Simulation summary

- (100) Sr$_{2}$MgRhO$_{6}$ surface [I4/m], 5.5 Å thick film: HSE06 hybrid DFT (remark: not the ground state) CBM depth below vacuum 4.79 eV
- Cs2CuBrCl6 [I4/mmm], (100) surface, 7.5 Å film: r2SCAN meta-GGA CBM depth below vacuum 6.02 eV
- Pt$_{2}$Pd$_{3}$ [I4/mmm], neutral palladium-site vacancy (next to 4 Pd and 8 Pt), simulation box of 25 atoms: PBEsol+DMFT highest long-lived on-site d-electron moment in the paramagnetic (PM) phase 0.102 μB, max. instantaneous d moment 0.818 μB
- TiAlNb$_{2}$C$_{4}$ [P-1], neutral aluminum-on-niobium antisite defect, 32-atom simulation cell, with respect to the elemental phases: TM (remark: doubtful: it includes the strain energy of another functional's geometry) ΔE$_{f}$ 2.50 eV
- (010) Pb$_{4}$SnS$_{4}$Se surface [Cm], 6.3 Å thick film: r2SCAN+SOC (remark: doubtful: it includes the strain energy of another functional's geometry) E$_{surf}$ 0.41 J/m^2
- MgSnGe$_{2}$O$_{6}$ [R3], bismuth incorporated on the germanium sublattice (site 2 of 2), 1/8 substitution: HLE16 (remark: doubtful) net spin magnetic moment per cell 0.993 μB
- Au4GeO4 [P42/n]: DFT (PBEsol) Hill-averaged shear modulus G$_{H}$ 7.61 GPa, Young's modulus E in the Hill approximation 22.16 GPa, single-crystal elastic constant C11 94.22 GPa, single-crystal elastic constant C12 78.25 GPa, single-crystal elastic constant C13 79.02 GPa, single-crystal elastic constant C33 85.86 GPa
- Ti$_{6}$Ga$_{2}$Se [Fm-3m]: HSE06 hybrid DFT average volume per atom 17.6 Å^3/atom
- (101) Sn$_{4}$SbAs$_{2}$ surface [I-42m], 5.2 Å thick film: HSE12s work function 4.55 eV
- (001) K$_{2}$PuCl$_{6}$ surface [C2/m], 12.0 Å thick film: HSE06 hybrid DFT calculated bandgap energy 3.11 eV
- SrSbO$_{2}$Cl [Cmcm]: DFT-LDA Hill-averaged shear modulus G$_{H}$ 31.63 GPa, Young's modulus E in the Hill approximation 81.28 GPa, Hill-averaged Poisson ratio 0.285, longitudinal wave speed c$_{L}$ in a polycrystal 4.524 km/s, polycrystalline transverse sound velocity 2.480 km/s
- YFe$_{4}$Ni$_{8}$ [C2/m], neutral nickel-site vacancy (14-fold site), simulation box of 26 atoms: N12 density of electronic states g(E) within roughly 0.4 eV on either side of the Fermi level 1.126 states/eV per atom, spin polarization near the Fermi level -50.79 %, net spin magnetic moment per cell 26.28 μB, maximum local spin moment 2.452 μB